Simulation summary

AlIr (space group Pm-3m, cubic), copper diffusion via vacancies, substitutional on the Al site, paired with V_Al by RPBE on r2SCAN geometries (remark: the same calculation in r2SCAN missed its lab check; may not be converged with the cell's size; an upper bound) => Ea for diffusion at constant cv 2.42 eV
tantalum mononitride (space group P-62m, hexagonal), bismuth diffusion via vacancies, substitutional on the Ta site, paired with V_Ta by optB86b-vdW on r2SCAN geometries (remark: the same calculation in r2SCAN missed its lab check; may not be converged with the cell's size) => Ea for diffusion at constant cv 4.65 eV
molybdenum monocarbide (space group P-6m2, hexagonal), germanium diffusion via vacancies, substitutional on the C site, paired with V_C by optB86b-vdW on r2SCAN geometries (remark: the same calculation in r2SCAN missed its lab check) => Ea for diffusion at constant cv 2.50 eV
cobalt disilicide (space group Fm-3m, cubic), rhodium diffusion via vacancies, begun from Rh on an Si site and an Si vacancy, lowest pair configuration with Rh relocated to an Co site by PBEsol on r2SCAN geometries (remark: the same calculation in r2SCAN missed its lab check; an upper bound; a lower path may be missing) => Ea for diffusion at constant cv 1.32 eV
NiSi (space group Pnma), Rh migration by the vacancy mechanism, on Ni's site, paired with a vacancy of Ni, axes b < a < c by DFT-r2SCAN (remark: this method missed its lab check) => Ea for diffusion at constant cv 2.61 eV
RuSi (space group Pm-3m), Ag migration by the vacancy mechanism, on Ru's site, paired with a vacancy of Ru by DFT-r2SCAN (remark: this method missed its lab check; may not be converged with the cell's size; an upper bound) => Ea for diffusion at constant cv 3.52 eV
Ru2Al3 (space group I4/mmm), Au migration by the vacancy mechanism, on Ru's site, paired with a vacancy of Ru by DFT-r2SCAN (remark: this method missed its lab check; an upper bound) => Ea for diffusion at constant cv 3.19 eV
AlSc (space group Pm-3m, cubic), silicon diffusion via vacancies, substitutional on the Al site, paired with V_Al by optB86b-vdW on r2SCAN geometries (remark: the same calculation in r2SCAN missed its lab check; the whole cell distorts, so it may depend on the cell's size; an upper bound) => Ea for diffusion at constant cv 2.26 eV